Calculated properties

Compound	Symmetry	Case	Functional	Remark	Result	observed
ilmenite-type MnSnO₃	R-3, rhombohedral	under biaxial strain of -2.25% in the (0001) plane	hybrid DFT (HSE06)	-	theoretical min. direct gap 2.564 eV; maximum spin magnetic moment on a single atom 4.564 Bohr magnetons	-
ZrO₂	P4₂/nmc, tetragonal	+0.8% uniaxial deformation along [100]	GW (G₀W₀@LDA)	-	theoretical min. direct gap 5.825 eV	ZrO2 (tetragonal, P42/nmc): smallest direct gap = 5.87 eV (film, nanostructure, 5 nm layers in Al2O3 nanolaminate, Al2O3 absorption subtracted, optical transmission and reflection)
SnMoS₄	P-6m2, hexagonal	under biaxial strain of -1% in the (0001) plane	DFT (LDA)	doubtful: the gap is so narrow that the bands may be crossed or inverted	theoretical min. direct gap 1.162 eV	-
K₃ZnH₅	I4/mcm, tetragonal	under biaxial strain of +0.75% in the (001) plane	DFT (PBEsol)	-	theoretical min. direct gap 3.572 eV	-